compound	space group	case	theory	S (300 K, doping 1e+21 cm⁻³) [uV/K]
NdTeCl	P4/nmm	hole transport	HSE06 hybrid DFT	19
BiSb3Te6	R3m	hole transport	HSE06 + SOC	11